Simulation summary

HSE06 on r2SCAN geometries run on HfO2 (hafnium oxide) (space group Pca21, no. 29), mode I cleavage on (100), polar orthorhombic structure, axes b < c < a, cut between atomic planes 0.17 Å apart, with O outermost on both sides, reconstructed in a cell of 7.13 × 7.13 Å (remark: not checked against measurements; may depend on the slab's thickness; not fully relaxed) finished: relaxed cleavage energy (sum over both faces, most stable structure found in r2SCAN) = 3.03 J/m^2
RPBE//rev-vdW-DF2 run on reaction WH2Cp2(g) + 5 HCHO(g) → W(s) + 5 C2H2(g) + 5 CO(g) + 6 H2(g) (remark: this method missed its lab check, putting depositions too far uphill) finished: ΔEel for the reaction = 10.92 eV, reaction free energy at 200 °C with each gas at 1 bar = 2.64 eV, reaction free energy at 300 °C with each gas at 1 bar = 1.20 eV, reaction free energy at 400 °C with each gas at 1 bar = -0.27 eV
RPBE//rev-vdW-DF2 run on CH2NH2* dissociation to CHNH2* + H* on the RuAl(110) surface exposing both Al and Ru finished: forward barrier Ea,fwd, referenced to the adsorbed reactant = 0.38 eV
r2SCAN+rVV10 run on Si30C10O55H30 supercell representing OSG (SiCOH) with 1 terminal methyl per 3 Si, reaction Si-O + HBr → Si-Br + H-O of one molecule with one Si-O bond, product of the attack on Si with 3 O and 1 C neighbours, at one 1.65 Å bond chosen for a low-lying transition state, the departing O joined to 2 Si at 122° to the bond (remark: the glass is a bond-switching model) finished: leaving-group distance d(Si–O_lg) at the attacked Si = 4.01 Å, r(Si_attacked–Br_molecule) = 2.24 Å, distance d(Br–H) between the molecule's Br and the H being transferred = 2.26 Å, O···H distance (leaving atom to transferred atom) = 0.97 Å
rev-vdW-DF2 run on reaction Sc(acac)3* → Sc(acac)2* + acac* on Al/Sc-terminated Al3Sc(111) precovered with 2.5 CH3CH(CH2)CH3 per nm², 2.03 nm² cell, acac: acetylacetonate (remark: this method missed its lab check on clean surfaces' barriers; the layer rearranges into a higher form than its reference, and a lower one may exist; no saddle, and the path may rise further) finished: barrier along the proposed path, relative to the adsorbed reactant = 1.94 eV, Ea,app along the proposed path (gas-phase reactant as reference) = -0.41 eV
RPBE on r2SCAN geometries run on Ag (silver) (space group Fm-3m, no. 225), K_Ag defect (remark: not checked against measurements) finished: solution energy of K relative to bulk K = 1.29 eV
DD-r2SCAN run on α-quartz SiO2 (space group P3221), P on Si's site next to a vacancy of Si, in its lowest form at each charge (remark: depends on the cell's size; not checked against measurements) finished: charge-state +1 relaxation volume, Fermi level pinned to the valence band edge = -16.0 Å3, relaxation volume for q = +1, EF at the CBM = 4.7 Å3
TASK run on O vacancy with 2 N in place of 2 O beside it near the interface of orthorhombic Hf0.5Zr0.5O2(100) on amorphous SiO2, depth into orthorhombic Hf0.5Zr0.5O2 from interface 1: 0.3 Å (remark: one site in one model; a metastable level in HSE06; includes a wider rearrangement of the stack; the same calculation in HSE06 missed its lab check) finished: CTL (+3/+2) relative to the o-Hf0.5Zr0.5O2 VBM = 1.40 eV
r2SCAN+rVV10 run on 4H-SiC(0001), with one H on each top Si atom, etch step (*C)3Si• + HCl(g) → (*C)3SiCl + H(g) (the dangling bond taking Cl from HCl), 0.98 nm² cell (remark: on the hexagonally stacked one of this polytype's two terraces) finished: d(Si–Cl) of the new bond in the product = 2.07 Å
r2SCAN on r2SCAN+rVV10 geometries run on (0001) face of beta-Si3N4 bearing 6.0 OH and 6.0 NH species per square nanometre, C atom (in C12H33N4Zr; bonded to 2 H, N and C; C-N 1.49 Å, C-C 1.51 Å) of reacted Zr(NEtMe)4 (turned into C12H33N4Zr (with H from the slab, on O)), surface coverage 0.67 nm⁻² (remark: the surface is metastable, as it has a lower form; other products may be lower) finished: ground-state QTAIM charge of C = 0.30 e, final-state partial charge on C from Bader analysis, including the charge of the core hole = -0.78 e, screening electrons gained by the adsorbate with the core hole (Bader count, which overstates charge transfer) = 0.07
r2SCAN on HSE06 geometries run on θ-Al2O3 (space group C2/m), Mg on Al's site, charge 0, spin 1/2, on the Al site with 6 O at a mean 1.93 Å, about C1 symmetry, nucleus: O with 3 Al at 1.77 to 1.87 Å, 2.64 Å from the atom with the most spin (remark: HSE06, which gave the structure, may spread the hole too far) finished: CQ(¹⁷O) = 3.30 MHz, site spin magnetisation (Voronoi-cell integration) = 0.062 electrons
r2SCAN run on amorphous oxide with a metal composition of In:Ga:Zn = 1:2:1, O atom (bonded to 1 In and 2 Ga; 3.52 Å from the defect) at interstitial H (charge +1; as a hydroxyl; nearest metals Ga at 2.4 Å, Ga at 2.4 Å, Zn at 2.6 Å, Zn at 2.7 Å and In at 2.8 Å) (remark: such values missed their lab check; a learned potential made the glass) finished: nuclear quadrupole coupling constant C_Q of ¹⁷O = 5.42 MHz, EFG asymmetry parameter η = 0.53
RPBE//rev-vdW-DF2 run on step Si3H8* + Cl* → SiH3SiH2SiH2* + HCl* on Si-terminated NbSi2(10-12) at a pre-existing Cl coverage of 9.1 per nm², lateral cell area: 1.53 nm² (remark: the surface itself rearranges; the layer rearranges into a lower form than its reference; the layer rearranges into a higher form than its reference, and a lower one may exist; the layer has a lower arrangement that the search missed; the barrier may be too high, as the path starts above the reactants' lowest state; the search may have missed a lower arrangement of the layer; may include a further rebuilding of the surface) finished: ETS − E(separately adsorbed products) = 2.82 eV
rev-vdW-DF2 + harmonic transition-state theory run on N diffusion into the Si-terminated NiSi2(111) surface, most weakly bound atom of a 5.9 atoms/nm² N adlayer (3 per cell), the rest remaining adsorbed, from its most stable subsurface site within 2.58 Å of the surface to its most stable site at a depth of 2.58–5.16 Å (remark: not checked against measurements; the layer reconstructs the surface, and other reconstructions may be lower; a whole plane shifted sideways, so it may depend on the slab's size) finished: common logarithm of the first-order rate constant (s⁻¹) at 200 °C = -5.2, common logarithm of the first-order rate constant (s⁻¹) at 300 °C = -2.0, common logarithm of the first-order rate constant (s⁻¹) at 400 °C = 0.3
r2SCAN on HSE06 geometries run on HfZrO4 (HZO) (space group Pc, no. 7), W_Hf-F_O associate, polar orthorhombic phase, Hf and Zr in alternate (001) planes, charge -1, spin 1, on the O site with 2 Hf and 1 Zr at a mean 2.11 Å, about C1 symmetry finished: total fluorine spin population = 0.04 electrons, total hafnium spin population = 0.05 electrons, total oxygen spin population = 0.40 electrons, total tungsten spin population = 1.51 electrons, total zirconium spin population = -0.01 electrons
LC-ωPBE-D3(BJ)/SMD//B3LYP-D4 run on aqueous-phase rupture of the Si–O linkage by H3PO4 in tin silicate modeled as the cluster SiF3-OSn(OH)3, explicit solvation by 3 further H2O, 1 mol dm⁻³ etchant, by an associative mechanism (remark: this method missed its lab check; in ωB97M-V/SMD it lies below a neighboring minimum, so is no barrier from that side; includes the metal's uptake of water; the metal may hold too few waters; forms with a further bridge, which can be much lower, were left out) finished: free energy of the H-transfer transition state TS4 relative to the isolated reactants at 25 °C = -45.5 kJ mol⁻¹